Formula  System  Functional  Remark  Result
the reaction BF3* → BF2* + F* on Rh(100)  -  rev-vdW-DF2  not checked against measurements  reaction energy (each species adsorbed separately) 0.54 eV
amorphous Si₂N₂O surface with 1.7 NH₂/nm², 3.4 OH/nm² and 3.4 NH/nm²  etch step (*O)Si(OH)3 + H2O(g) + H2O(g) → *OH + H2O(g) + Si(OH)4(g) (H2O breaking the last Si-O back bond, with a second H2O as the proton's relay; once the site has reacted with 2 H2O), at the Si atom initially coordinated to four O atoms at 1.62, 1.62, 1.63 and 1.63 Å, breaking the 1.62 Å bond, 1.18 nm² supercell  r2SCAN+rVV10  not checked against measurements; its edge-sharing tetrahedra may be unusually reactive; one patch of a glass that a learned potential made; one site of one small amorphous model; the surface is metastable, as it has a lower form  reaction energy (from the separated reactants to the separated products) 0.87 eV; reaction energy (from the separated reactants to the adsorbed products, before desorption) -0.84 eV; desorption energy of both gaseous products 1.72 eV
surface reaction H₂O* + I* ⟶ HI* + OH* on the Si/Ti-terminated Ti₅Si₃(0001) slab  -  r2SCAN+rVV10//rev-vdW-DF2  not checked against measurements; run without spin, with rev-vdW-DF2's change with spin added; the program warned about an electronic state  reaction energy (each species adsorbed separately) 0.76 eV
Cl elimination from cyclo[C(CH₃)(SiCl₂)CHCHCHCH]* to cyclo[C(CH₃)(SiCl)CHCHCHCH]* + Cl* on HfSi(210) with Si termination (axes b < c < a)  -  rev-vdW-DF2  not checked against measurements  reaction energy (each species adsorbed separately) -0.47 eV
SiI₂OC(CH₃)(CHC(CH₃)(O))(ads) → acac(ads) + SiI₂(ads) on CoSi₂(110) (Co/Si-terminated)  acac: acetylacetonate  RPBE//rev-vdW-DF2  not checked against measurements; an adsorbate has partly split  reaction energy (each species adsorbed separately) -0.04 eV
five-coordinate site of α-AlF₃(011̄2)  ligand transfer F* + BCl3 → Cl* + BFCl2, which hands Cl to a top Al atom (originally bonded to 5 F; already with 1 Cl in place of as many F), A = 1.92 nm² per surface cell  HSE06-D3(BJ)//r2SCAN+rVV10  not checked against measurements; other bonds change too; the ligand ends on another atom  reaction energy (from the most strongly bound state found to the separated products) 1.06 eV
BHF₂* dissociation to BHF* + F* at the (111) surface of platinum  -  optB88-vdW//rev-vdW-DF2  not checked against measurements  reaction energy (each species adsorbed separately) 1.27 eV
the reaction CH2C* → CH2* + C* on Al/Ru-terminated RuAl(110)  -  optB88-vdW//rev-vdW-DF2  not checked against measurements  reaction energy (each species adsorbed separately) 0.20 eV
reaction Ni(Me-amd)2* → Ni(CH3NC(CH3)NCH2)(Me-amd)* + H* on Ni(111)  Me-amd: N,N'-dimethylacetamidinate  r2SCAN+rVV10//rev-vdW-DF2  this method puts whole depositions too far uphill  reaction energy (each species adsorbed separately) -0.15 eV
hydroxylated beta-Ga₂O₃ (010) surface with 5.8 terminal and 5.8 bridging OH groups per square nanometre  reaction O-GaEt2* + O → O-GaEt(CH2CH2)* + OH (hydrogen abstraction by a radical; following O-H* + GaEt3 → O-GaEt2* + C2H6; the grafted Ga is bonded to one O and one OH of the surface), lateral cell area of 1.37 nm²  r2SCAN+rVV10  not checked against measurements  reaction energy (from the separated reactants to the separated products) -0.66 eV
otherwise H-covered Ge(001)-2×1  reaction PH2* + H* → PH* + H2(g) (elimination from an adsorbed fragment; the group's H leaves with the other site's H) at neighbouring atoms of two dimers in one row (Ge-PH2 and Ge-H), 2.56 nm² cell  HSE06-D3(BJ)//r2SCAN+rVV10  not checked against measurements; its electronic state is in doubt; the path's product lies well above the lowest  reaction energy (to the adsorbed products, before desorption) 2.07 eV; desorption energy of the gaseous product 0.06 eV
the reaction SiH4* → SiH3* + H* on Ir(111) precovered with 1.9 acac per nm²  1.61 nm² cell, acac: acetylacetonate  RPBE//rev-vdW-DF2  not checked against measurements; an adsorbed state may be short-lived; it may split as it lands; a bond is so stretched that an adsorbate may be little more than its pieces  reaction energy (each species adsorbed separately) -1.76 eV
elementary step *NO → *N + *O on the Al-terminated (101̄1) surface of Ni₂Al₃  -  RPBE//rev-vdW-DF2  not checked against measurements  reaction energy (each species adsorbed separately) -3.43 eV
a-Si₃N₄ with 4.3 NH₂/nm² and 4.3 NH/nm²  etch step (*N)2(*NH)Si(OH) + H2O(g) → (*N)2Si(OH)2···*NH2 (H2O adding across the Si-N back bond (to *NH), with a neighbouring group of the surface as the proton's relay), at the Si initially bonded to O (1.64 Å) and three N (1.71, 1.79 and 1.86 Å), 1.16 nm² cell  HSE06-D3(BJ)//r2SCAN+rVV10  not checked against measurements; its edge-sharing tetrahedra may be unusually reactive; one patch of a glass that a learned potential made; one site of one small amorphous model; other bonds change too; the surface is metastable, as it has a lower form  reaction energy (from the separated reactants to the product) -2.36 eV
surface reaction Co(CH₃C(O)CHC(CH₂)O)(acac)2(ad) → Co(acac)2(ad) + CH₃C(O)CHC(CH₂)O(ad) on Co (0001)  acac: acetylacetonate  rev-vdW-DF2  this method puts whole depositions too far uphill  reaction energy (each species adsorbed separately) -0.42 eV
Al(CH₃)BrCl* → AlBrCl* + CH₃* step on Al-terminated D0₂₃ ZrAl₃(110)  -  rev-vdW-DF2  this method puts whole depositions too far uphill  reaction energy (each species adsorbed separately) 0.30 eV
HfSiO₄ in non-crystalline form  reaction Si-O + CH3OH → Si-OCH3 + H-O of one molecule with one Si-O bond, one site chosen for a low-lying TS, bond length 1.62 Å, attacked Si neighbors: 4 O, leaving O neighbors: 1 Si + 2 Hf, angles to the bond: 93°, 171°  r2SCAN+rVV10  this method missed its lab check on reaction energies; a learned potential made the glass; other bonds change too; the search is unsure in glasses with a metal; the attacked bond doesn't fully break  reaction energy (from the free gas and the empty glass, negative if favourable) -0.17 eV
GeO₂ in non-crystalline form  reaction Ge-O + HBr → Ge-Br + H-O of one molecule with one Ge-O bond, single typical site: bond length 1.74 Å, Ge under attack with 4 O neighbors, departing O with 2 Ge neighbors and a bond angle of 127°  rev-vdW-DF2 on r2SCAN+rVV10 geometries  the same calculation in r2SCAN+rVV10 missed its lab check on reaction energies; a learned potential made the glass; the attacked bond doesn't fully break  reaction energy (from the free gas and the empty glass, negative if favourable) 0.35 eV
reaction Al(C2H5)* → Al* + C2H5* on Al-terminated Al3Ti(110) precovered with 10.7 C per nm²  lateral cell area: 1.4 nm²  RPBE//rev-vdW-DF2  this method puts whole depositions too far uphill; the surface itself rearranges; the layer rearranges into a lower form than its reference; the layer has a lower arrangement that the search missed; may include a further rebuilding of the surface  reaction energy (each species adsorbed separately) 0.00 eV
the reaction CH* → C* + H* on Ni-terminated δ-Ni2Si(100) (axes b < a < c) precovered with 13.4 Si per nm²  1.05 nm² cell  r2SCAN+rVV10//rev-vdW-DF2  not checked against measurements; the surface itself rearranges  reaction energy (each species adsorbed separately) 0.29 eV
otherwise clean Si(001)-2×1 with one P atom at the nearest like top-layer site not bonded to the site  reaction SiH2Cl* → SiHCl* + H* (decomposition of an adsorbed fragment; the group's H moves to a surface Si atom that is three or more bonds from its site, and its Si atom bonds to a surface Si atom that is two bonds from its site) at the two atoms of one dimer (Si-SiH2Cl and Si-Cl), lateral cell area of 2.36 nm²  HSE06-D3(BJ)//r2SCAN+rVV10  not checked against measurements; a bare dimer is flat rather than buckled in some state; the reference surface relaxed to a lower form  reaction energy -0.45 eV; reaction energy (to the product, at the best site found) -0.80 eV
fluorinated wurtzite ZnO(0001), with 5.6 bridging F per nm²  etch step *ZnF2 + *O + HF(g) + H2O(g) → *ZnF2-F + *O-H + H2O(g), where F is shared with Zn and Zn (HF splitting its H-F bond over ZnF2 and O, with H2O as the proton's relay), A = 1.08 nm² per surface cell  RPBE//r2SCAN+rVV10  not checked against measurements; other bonds change too; the polar slab has an unscreened field; the product isn't quite the equation's  reaction energy (from the separated reactants to the separated products) -0.19 eV; reaction energy (from the separated reactants to the adsorbed products, before desorption) -0.76 eV; desorption energy of the gaseous product 0.56 eV
the reaction Al(C2H5)2(acac)* → Al(C2H5)2* + acac* on Al/Cu-terminated θ-CuAl2(101)  acac: acetylacetonate  rev-vdW-DF2  this method puts whole depositions too far uphill  reaction energy (each species adsorbed separately) 0.35 eV
the reaction CH* → C* + H* on Al/Cu-terminated η2-CuAl(001) (axes b < c < a)  -  r2SCAN+rVV10//rev-vdW-DF2  not checked against measurements  reaction energy (each species adsorbed separately) 1.11 eV
reaction SiH3CH3* → CH3* + SiH3* on Si-terminated IrSi(011) (axes b < a < c) precovered with 8.9 CH3 per nm²  lateral cell area: 1.57 nm²  RPBE//rev-vdW-DF2  not checked against measurements; the layer rearranges into a lower form than its reference; the layer has a lower arrangement that the search missed  reaction energy (each species adsorbed separately) 1.64 eV
SiH₃Cl* dissociation to SiH₂Cl* + H* on the (110) face of Si-terminated Mo₃Si carrying 3.0 CO per nm²  lateral cell area: 1.35 nm²  RPBE//rev-vdW-DF2  not checked against measurements  reaction energy (each species adsorbed separately) 0.25 eV
α-cristobalite SiO₂(101) with 4.9 ≡Si-OH per nm² (one OH per surface Si bearing it)  etch step (*O)3Si(OH) + HF(g) + NH3(g) → (*O)2SiF(OH) + *OH + NH3(g) (HF breaking the Si-O back bond, with NH3 as the proton's relay), A = 1.63 nm² per surface cell  HSE06-D3(BJ)//r2SCAN+rVV10  not checked against measurements; the product is barely a minimum  reaction energy (from the separated reactants to the adsorbed products, before desorption) -0.54 eV
elementary step N₂O* → NO* + N* over Mo(110) in the presence of 1.7 adsorbed PhEt molecules per nm²  1.75 nm² cell, PhEt: ethylbenzene  optB88-vdW//rev-vdW-DF2  not checked against measurements; it may split as it lands; the search may have missed a lower arrangement of the layer  reaction energy (each species adsorbed separately) -2.16 eV
elementary step CH₃OH* → CH₃* + OH* on Ru(101̄5) at an O precoverage of 8.9 nm⁻²  lateral cell area: 1.35 nm²  RPBE//rev-vdW-DF2  not checked against measurements; the layer rearranges into a higher form than its reference, and a lower one may exist; the search may have missed a lower arrangement of the layer  reaction energy (each species adsorbed separately) 0.27 eV
dissociation of adsorbed CH₃CCHCCH₂ to adsorbed CH₃CCHCCH and H on Sc/Si-terminated ScSi(010) (unit cell with c < a < b)  -  RPBE//rev-vdW-DF2  not checked against measurements  reaction energy (each species adsorbed separately) -0.10 eV
(110)-oriented MgF₂ surface  ligand transfer F* + SOCl2 → Cl* + SOFCl, which hands Cl to a top Mg atom (originally bonded to 5 F), A = 1.58 nm² per surface cell  rev-vdW-DF2//r2SCAN+rVV10  not checked against measurements; the product has a lower form  reaction energy (from the separated reactants to the separated products) 1.19 eV; desorption energy of the gaseous product 1.07 eV
fluorinated monoclinic ZrO2(-111), with 18.0 F per nm²  ligand transfer F* + CCl4 → Cl* + CFCl3, which hands Cl to a top Zr atom (originally bonded to 5 F and 3 O), 1.33 nm² cell  rev-vdW-DF2//r2SCAN+rVV10  not checked against measurements; other bonds change too; the product has a lower form; the starting site has a lower form; the surface is metastable, as it has a lower form  reaction energy (from the separated reactants to the separated products) 1.01 eV; desorption energy of the gaseous product 0.39 eV